Computed values

1. AgCr(PO4)2 (P-1), at 300 K: r2SCAN+U frequency below which heat is carried in 100 nm grains (50%) 95 cm-1, frequency below which heat is carried in 100 nm grains (90%) 296 cm-1
2. LiAg3Ru2O6 (C2/m), T = 300 K: r2SCAN meta-GGA lattice thermal conductivity within one 100 nm grain (a) 4.7 W/(m K), lattice thermal conductivity within one 100 nm grain (b) 4.5 W/(m K), lattice thermal conductivity within one 100 nm grain (c) 7.8 W/(m K)
3. Sc3Se4 (C2/m): r2SCAN meta-GGA plasma energy 3.1 eV, root mean square Fermi speed 0.49 ×10⁶ m/s, states of both spins at Fermi level 0.35 per eV per atom, electron phonon coupling lambda 0.27, transport electron phonon coupling 0.32, phonon energy below which half of the transport coupling lies 21 meV
4. stannite Cu2ZnSiTe4 (I-42m): r2SCAN+rVV10 and r2SCAN elastic constant (C11) 83.6 GPa, elastic constant (C12) 47.5 GPa, elastic constant (C13) 48.6 GPa, elastic constant (C33) 83.4 GPa, elastic constant (C44) 38.3 GPa, elastic constant (C66) 37.2 GPa